| Crystal | Space group | System | Theory | Remark | Result |
|---|---|---|---|---|---|
| intermetallic Ti2CrPt9 | No. 123 | - | TM | - | density of states within about 0.4 eV of the Fermi level 0.676 states/eV per atom; spin polarisation near the Fermi level 40.53 %; largest spin moment on one atom 3.130 μB |
| Lu1 O6 Sb1 Sr2 | No. 12 | - | MACE-MPA-0 (machine-learned potential) | - | bulk modulus 137 GPa |
| As2 Ca3 Mg1 N2 Zn2 | No. 6 | - | DFT-HSE06 | - | volume 19 Å³/atom |
| Al4 C1 O4 | No. 36 | sheared by +6.75% between the [010] and [100] axes | DFT-PBEsol | doubtful | hole mass (harmonic mean over directions) 4.457 m_e |